Simulation summary

Calculations on triclinic C10H18Cu2N4O10 (space group P-1) with r2SCAN+rVV10 yield a hole mass (at 17° from [10−1]) of 4.0 m_e and a hole mass (at 15° from [101]) of 17 m_e.
Calculations on tetragonal K2CdFeO4 (space group I-4) with r2SCAN+U yield a hole mass (in the ab plane) of 4.3 m_e and a hole mass (along c) of 22 m_e.
With DFT-r2SCAN, we obtain for TaNbO4 (space group I41md) a hole mass (in the ab plane) of 5.0 m_e and a hole mass (along c) of 0.66 m_e.
With r2SCAN+rVV10, we obtain for triclinic C11H8ClN5O7 (space group P-1) a hole mass (at 4° from a) of 1.7 m_e and a hole mass (at 6° from b) of 8.7 m_e.
With r2SCAN+rVV10, we obtain for triclinic C13H18ClNO2S (space group P-1) a hole mass (at 5° from [11−1]) of 6.2 m_e and a hole mass (at 32° from [1−11]) of 12 m_e.
Calculations on CeSc2WO8 (space group Cmmm) with DFT-r2SCAN yield a hole mass (along a) of 0.53 m_e, a hole mass (along c) of 2.2 m_e and a hole mass (along b) of 11 m_e.
Calculations on triclinic C38H18O12S2 (space group P-1) with r2SCAN+rVV10 yield a hole mass (at 4° from a) of 7.6 m_e, a hole mass (at 15° from the normal to the ab plane) of 20 m_e and a hole mass (normal to the ac plane) of 48 m_e.
With r2SCAN+rVV10, we obtain for orthorhombic AgGaP2Se6 (space group Pbca) a hole mass (along b) of 1.5 m_e, a hole mass (along a) of 1.8 m_e and a hole mass (along c) of 30 m_e.
Calculations on Sr3Ga3SbSi2O14 (space group P321) with DFT-r2SCAN yield a hole mass (in the ab plane) of 7.8 m_e and a hole mass (along c) of 8.3 m_e.
With r2SCAN+rVV10, we obtain for triclinic KTlCuBr6 (space group P1) a hole mass (at 8° from a) of 5.9 m_e and a hole mass (at 22° from [111]) of 38 m_e.
With r2SCAN+rVV10, we obtain for triclinic AgClF2 (space group P-1) a hole mass (at 10° from [110]) of 4.8 m_e and a hole mass (at 15° from [1−1−1]) of 12 m_e.
Calculations on C9H12CuN4O4 (space group P-1) with r2SCAN+rVV10 yield a hole mass (at 8° from [01−1]) of 26 m_e.
Calculations on monoclinic Tl2NpBr2Cl4 (space group C2/m) with r2SCAN+rVV10 yield a hole mass (along c) of 6.1 m_e, a hole mass (normal to the bc plane) of 11 m_e and a hole mass (along b) of 24 m_e.
Calculations on trigonal Nb3SI4Cl3 (space group P3m1) with r2SCAN+rVV10 yield a hole mass (in the ab plane) of 5.9 m_e and a hole mass (along c) of 15 m_e.
With r2SCAN+rVV10, we obtain for trigonal CsScInCl6 (space group P312) a hole mass (in the ab plane) of 8.3 m_e.
With r2SCAN+rVV10, we obtain for orthorhombic InCrS3 (space group Cmc2_1) a hole mass (along b) of 0.40 m_e, a hole mass (along c) of 1.5 m_e and a hole mass (along a) of 1.8 m_e.
Calculations on orthorhombic Tl2BiGaO4 (space group Pmn2_1) with r2SCAN+rVV10 yield a hole mass (along a) of 0.61 m_e, a hole mass (along b) of 2.1 m_e and a hole mass (along c) of 2.5 m_e.
Calculations on LaAmBr4 (space group C2/c) with r2SCAN+rVV10 yield a hole mass (along c) of 0.10 m_e and a hole mass (normal to the bc plane) of 9.9 m_e.
Calculations on tetragonal K2SrI2Cl2 (space group I4/mmm) with r2SCAN+rVV10 yield a hole mass (in the ab plane) of 3.6 m_e and a hole mass (along c) of 4.1 m_e.
With r2SCAN+U, we obtain for triclinic RbV2MoO8 (space group P-1) a hole mass (at 8° from b) of 1.7 m_e and a hole mass (at 8° from the normal to the bc plane) of 11 m_e.
With DFT-r2SCAN, we obtain for triclinic RbAsBrF3 (space group P-1) a hole mass (at 20° from b) of 3.9 m_e, a hole mass (at 6° from a) of 10 m_e and a hole mass (at 5° from the normal to the ab plane) of 48 m_e.
Calculations on orthorhombic BaLaAuSe2S (space group Cmcm) with r2SCAN+rVV10 yield a hole mass (along a) of 0.36 m_e, a hole mass (along b) of 0.96 m_e and a hole mass (along c) of 1.5 m_e.
Calculations on SrNiCr2O8 (space group R-3) with r2SCAN+U yield a hole mass (in the ab plane) of 2.8 m_e.
With r2SCAN+rVV10, we obtain for monoclinic RbAuH2F8 (space group C2/m) a hole mass (along a) of 2.6 m_e, a hole mass (along b) of 3.0 m_e and a hole mass (normal to the ab plane) of 42 m_e.